Computed values

Within r2SCAN+rVV10, Si:HfO₂, monoclinic P21/c, with Si on 3.12% of cation sites and uncompensated V_O on 3.12% of O sites (stress-free, Hf₃₁SiO₆₂ SQS supercell, one configuration) (remark: not checked against measurements) is found to have a bulk modulus (Voigt–Reuss–Hill average) of 197 GPa and a Hill shear modulus, GH of 96 GPa.
Within HSE06 on r2SCAN geometries, a Ga atom (neighbours O at 1.80, 1.86 and 1.88 Å; H at 1.61 Å; nearest metal In at 3.02 Å; 1.61 Å from the defect) at an O vacancy holding one H (charge 0; as H on metal; the missing O was bonded to 1 In and 2 Ga; nearest metals Ga at 1.9 Å, In at 2.6 Å, Ga at 2.7 Å, In at 3.0 Å and In at 3.6 Å) in amorphous 1:2:1 indium-gallium-zinc oxide (remark: a learned potential made the glass; this form is never the stable one in HSE06) is found to have a Ns↑ − Ns↓ in the atom's PAW sphere of 0.012 electrons, a p component of the local spin magnetization in the PAW sphere of 0.015 electrons and a net spin of d character in the atom's projector augmented-wave sphere of 0.002 electrons.